When the (110) surface of MnFe4Ni5 (P4/m) (11.7 Å film) is calculated with r2SCAN+rVV10, the density of states within about 0.2 eV of the Fermi level is 0.601 states/eV per atom, the spin polarisation near the Fermi level is -52.03 % and the largest spin moment on one atom is 3.665 μB.
We ran optB88-vdW on a (110) surface slab of ZrTiCoPd (approximately 8 Å thick, indexed in the unit cell of the ordered structure) and found that its density of states within about 0.2 eV of the Fermi level is 0.882 states/eV per atom.
We ran hybrid DFT (HSE06) on a (100)-oriented SrZnBiSb surface (I4/mmm) (d_slab = 9.0 Å) (remark: doubtful: it includes the strain energy of another functional's geometry) and found that its surface energy is 0.47 J/m².
We ran PET-OMAD-S (machine-learned potential) on a neutral zirconium vacancy defect (VZr) in Hf3ZrN4 (R3m) (32-atom simulation cell, with respect to the elemental phases) and found that its defect formation energy is 3.61 eV.